Simulation summary

[DFT (PBE)] ordered ZnS0.5Te0.5 (P3m1), under +2.25% shear between [1-100] and [11-20]: reciprocal of the direction-averaged inverse hole effective mass = 0.220 m0, energy relative to the unstrained structure = 0.997 meV per atom, tangential stress = 0.578 GPa
[DFT (PBE)] Cs5RbI6 (P2/m) (remark: doubtful): reciprocal of the direction-averaged inverse hole effective mass = 1.053 m0